compound, space group, theory, remark, result
Cu(In) alloy at 650 K, -, r2SCAN meta-GGA, -, free energy of grain boundary segregation -0.561 eV; E_seg at the most stable site -0.925 eV; lattice volume expansion per solute atom 9.81 Å³
L10 AgAu, P4/mmm, r2SCAN meta-GGA, -, modulus of rigidity 27 GPa; elastic modulus 75 GPa
monoclinic Sb2AsS2(20-1) on a monoclinic Bi2In4S9(001) substrate, -, r²SCAN+rVV10 with HSE06 band edges, -, valence band lineup (film measured from the substrate) 1.53 eV; conduction band lineup (film measured from the substrate) -0.172 eV
hexagonal NdGa2(10-12) on top of tetragonal LaCuOSe(100), -, r²SCAN+rVV10, this method failed a lab check: work of separation, work of separation 2.28 J m-2
orthorhombic SiSe2(010) on top of cubic InP(100), -, r²SCAN+rVV10, -, work of separation 0.367 J m-2; shortest nearest-neighbour distance across the interface 3.15 angstrom; interface dipole (ID) -0.772 eV
cubic LiF(100) on a hexagonal CdS(10-10) substrate, -, r²SCAN+rVV10 with HSE06 band edges, -, valence band lineup (film measured from the substrate) -3.65 eV; conduction band lineup (film measured from the substrate) 6.00 eV
a-Ba0.8Zr0.2O1.2 deposited on GaN, -, r²SCAN with hybrid band edges, a learned potential made the glass, valence band offset (hole barrier) 0.147 eV
orthorhombic RuAl2(001) on a monoclinic BaO2H2(10-1) substrate, -, r²SCAN+rVV10 with HSE06 band edges, -, valence band lineup (film measured from the substrate) 5.05 eV; conduction band lineup (film measured from the substrate) -0.839 eV
tetragonal TiAl3(112) on top of tetragonal Hf3Ge2(110), -, r²SCAN+rVV10, -, work of separation 3.29 J m-2; shortest nearest-neighbour distance across the interface 2.43 angstrom; work function of the film minus that of the substrate -0.193 eV
"SrSnO3/LaScO3 heterostructure, coherently strained to (001)-oriented PbTiO3", -, a dielectric-dependent hybrid with spin–orbit coupling, this method failed a lab check: barrier for electrons, conduction band lineup (second layer measured from the first layer) 2.46 eV
orthorhombic Cu2MgSiS4(010) on top of orthorhombic MgTe2O5(010), -, r²SCAN+rVV10, -, work of separation 0.569 J m-2; shortest nearest-neighbour distance across the interface 2.03 angstrom; interface dipole (ID) 0.497 eV
P6/mmm SrAg5(10-10) on P21/c Pb2O3(10-2), -, r²SCAN+rVV10, -, shortest nearest-neighbour distance across the interface 2.20 angstrom; interface dipole (ID) -1.35 eV
tetragonal CaMoO4(001) on top of monoclinic Bi2O3(010), -, r²SCAN+rVV10, -, work of separation 0.413 J m-2; shortest nearest-neighbour distance across the interface 2.33 angstrom; interface dipole (ID) 0.270 eV
orthorhombic Ca2Ge(100) on a hexagonal BN(0001) substrate, -, r²SCAN+rVV10 with HSE06 band edges, -, valence band lineup (film measured from the substrate) 4.99 eV; conduction band lineup (film measured from the substrate) 0.169 eV
P-3m1 Sc2C(0001) on P21/m ZrTe3(001), -, r²SCAN+rVV10, -, work of separation 2.34 J m-2; shortest nearest-neighbour distance across the interface 2.84 angstrom; work function of the film minus that of the substrate -0.725 eV
tetragonal Ba3TiS5(001) on top of tetragonal Cu2ZnSnSe4(001), -, r²SCAN+rVV10, -, work of separation 1.20 J m-2; shortest nearest-neighbour distance across the interface 2.19 angstrom; interface dipole (ID) -0.944 eV
Fm-3m Xe(100) on Fm-3m CaSe(100), -, r²SCAN+rVV10 with HSE06 band edges, -, valence band lineup (film measured from the substrate) -3.46 eV; conduction band lineup (film measured from the substrate) 0.662 eV
monoclinic MgMoO4(110) on a cubic InP(110) substrate, -, r²SCAN+rVV10 with HSE06 band edges, -, valence band lineup (film measured from the substrate) -2.73 eV; conduction band lineup (film measured from the substrate) 0.999 eV
NbTa/a-SiO2 stack, -, r2SCAN meta-GGA, a learned potential made the glass, "Φm,eff 4.03 eV; work function Φ of the detached electrode 3.81 eV; W_sep (unrelaxed) 2.55 J m-2"
Au(001) bonded to YOF(0001), -, r²SCAN+rVV10, -, interfacial separation 2.68 angstrom
tetragonal SrCu2O2(100) on top of 4H SiC(11-20), -, r²SCAN+rVV10, -, work of separation 2.63 J m-2; shortest nearest-neighbour distance across the interface 1.69 angstrom; interface dipole (ID) -2.71 eV
"tetragonal SnO2(110) on top of cubic Na3OCl(110), lattice match 2", -, r²SCAN+rVV10, -, work of separation 0.662 J m-2; shortest nearest-neighbour distance across the interface 2.26 angstrom; interface dipole (ID) 2.65 eV
hexagonal NiSb(10-10) contact on orthorhombic ZnGeN2(010), -, r²SCAN+rVV10 with HSE06 band edges, this method failed a lab check: a barrier's change between two metals on one substrate, electron injection barrier 1.48 eV; hole injection barrier 1.78 eV
HfNBr on HfNI, -, r²SCAN+rVV10, -, areal binding energy 14.9 meV/Å^2; interlayer spacing 3.66 angstrom; interfacial dipole shift -0.0217 eV